r2SCAN predicts that IrCoAl2 (#225) (+2% uniaxial strain along [111]) has a mean density of states in a window of roughly ±0.2 eV centred on EF of 0.364 states/eV per atom and a ⟨vF⟩ of 3.487 10⁵ m/s.
r2SCAN predicts that GeV3C3Sn (#25) has a mean density of states in a window of roughly ±0.2 eV centred on EF of 0.504 states/eV per atom.
r2SCAN+rVV10 gives CdGe2SiTe5 (#156) a mean density of states in a window of roughly ±0.2 eV centred on EF of 0.547 states/eV per atom.
LDA predicts that AuGaSe2 (#156) has a mean density of states in a window of roughly ±0.2 eV centred on EF of 0.308 states/eV per atom and a ⟨vF⟩ of 3.443 10⁵ m/s.
PBEsol gives ScZrGa2 (Pmmm) (+2% biaxial strain in the (001) plane, other dimensions held) a mean density of states in a window of roughly ±0.2 eV centred on EF of 0.794 states/eV per atom, a ⟨vF⟩ of 3.388 10⁵ m/s, a strain energy Es of 8.852 meV atom⁻¹ and a ⟨σ∥⟩ (tension positive) of 4.016 GPa.
PBEsol gives ZrTaMn (#74) (-3% biaxial strain in the (010) plane) a mean density of states in a window of roughly ±0.2 eV centred on EF of 0.782 states/eV per atom.
r2SCAN gives Ir2Si (#194) (at 5 GPa) a mean density of states in a window of roughly ±0.2 eV centred on EF of 0.447 states/eV per atom.
PBEsol predicts that AuSn8Sb (#21) (+1.5% biaxial strain in the (001) plane, other dimensions held) has a mean density of states in a window of roughly ±0.2 eV centred on EF of 0.475 states/eV per atom, a strain energy Es of 4.769 meV atom⁻¹ and a ⟨σ∥⟩ (tension positive) of 1.681 GPa.
r2SCAN+SOC gives cubic perovskite SrNbO3 (at 5 GPa) (remark: doubtful) a mean density of states in a window of roughly ±0.2 eV centred on EF of 0.234 states/eV per atom.
PBE predicts that AgSnTeSe (#160) (remark: doubtful) has a mean density of states in a window of roughly ±0.2 eV centred on EF of 0.295 states/eV per atom.
r2SCAN gives Hf2CSi (#59) (at 12 GPa) a mean density of states in a window of roughly ±0.2 eV centred on EF of 0.201 states/eV per atom.
LDA gives LiCuAl2 (Fm-3m) a mean density of states in a window of roughly ±0.2 eV centred on EF of 0.221 states/eV per atom and a ⟨vF⟩ of 8.899 10⁵ m/s.
LAK predicts that InGa2AsSb2 (#156) (+0.75% shear strain between [0001] and [1-100]) has a mean density of states in a window of roughly ±0.2 eV centred on EF of 0.044 states/eV per atom.
PBEsol gives BaFe2P2I2 (#71) (+0.5% uniaxial strain along [100]) (remark: doubtful) a mean density of states in a window of roughly ±0.2 eV centred on EF of 0.384 states/eV per atom and a spin polarisation near the Fermi level of 1.00 %.
RPBE predicts that HfN (#225) (on the lattice of NbN) has a mean density of states in a window of roughly ±0.2 eV centred on EF of 0.288 states/eV per atom.
PBEsol gives PtGaAl (R-3m) (on the lattice of AuGaAl) a mean density of states in a window of roughly ±0.2 eV centred on EF of 0.394 states/eV per atom.
PBEsol gives Ag3Cu3Sn2 (#6) a mean density of states in a window of roughly ±0.2 eV centred on EF of 0.278 states/eV per atom.
PW91 gives BaPbO3 (#221) (on the lattice of BaMoO3) (remark: doubtful) a mean density of states in a window of roughly ±0.2 eV centred on EF of 0.034 states/eV per atom.
PBEsol gives WNiSi4 (#166) (at 2.5 GPa) (remark: doubtful) a mean density of states in a window of roughly ±0.2 eV centred on EF of 0.196 states/eV per atom.
rev-vdW-DF2 gives Ge2Mo3C3Sn2 (#156) a mean density of states in a window of roughly ±0.2 eV centred on EF of 0.528 states/eV per atom.
GFN1-xTB (tight binding) gives GeSi4C5 (#160) (at 6 GPa) a mean density of states in a window of roughly ±0.2 eV centred on EF of 0.276 states/eV per atom.
PBEsol gives Co3NiGe4 (#146) a mean density of states in a window of roughly ±0.2 eV centred on EF of 0.469 states/eV per atom.
r2SCAN predicts that AlBP2 (#164) has a mean density of states in a window of roughly ±0.2 eV centred on EF of 0.285 states/eV per atom.
PBE predicts that Sc2VN3 (P-3m1) (+1.2% uniaxial strain along [11-20]) has a mean density of states in a window of roughly ±0.2 eV centred on EF of 0.275 states/eV per atom.
r2SCAN gives Ba2CoMoO6 (Fm-3m) (remark: doubtful: the cell's symmetry or starting geometry may have kept it from a lower structure) a mean density of states in a window of roughly ±0.2 eV centred on EF of 0.467 states/eV per atom.
optB88-vdW gives Ti2Nb3N5 (C2/m) a mean density of states in a window of roughly ±0.2 eV centred on EF of 0.431 states/eV per atom.
PBEsol gives Mg3Sb (Pm-3m) a mean density of states in a window of roughly ±0.2 eV centred on EF of 0.396 states/eV per atom, a G_Hill of 18.12 GPa, a Young's modulus (Voigt–Reuss–Hill average) of 47.93 GPa, a C11 of 63.18 GPa, a C12 of 35.79 GPa and a C44 of 21.86 GPa.
BLYP predicts that CrCdTe2 (#160) has a mean density of states in a window of roughly ±0.2 eV centred on EF of 0.571 states/eV per atom, a ⟨vF⟩ of 3.076 10⁵ m/s, a spin polarisation near the Fermi level of 100 % and a largest atomic spin magnetic moment of 4.127 μB.
PBEsol gives InBAs2 (#156) a mean density of states in a window of roughly ±0.2 eV centred on EF of 0.182 states/eV per atom.
PBE gives FeGeSi (Ima2) a mean density of states in a window of roughly ±0.2 eV centred on EF of 0.444 states/eV per atom, a spin polarisation near the Fermi level of -25.34 % and a largest atomic spin magnetic moment of 1.128 μB.
r2SCAN+SOC predicts that SnPbGe2 (#115) (remark: doubtful) has a mean density of states in a window of roughly ±0.2 eV centred on EF of 0.091 states/eV per atom.
LDA predicts that rock-salt InSe has a mean density of states in a window of roughly ±0.2 eV centred on EF of 0.486 states/eV per atom, a ⟨vF⟩ of 8.712 10⁵ m/s, a G_Hill of 18.96 GPa and a Young's modulus (Voigt–Reuss–Hill average) of 51.57 GPa.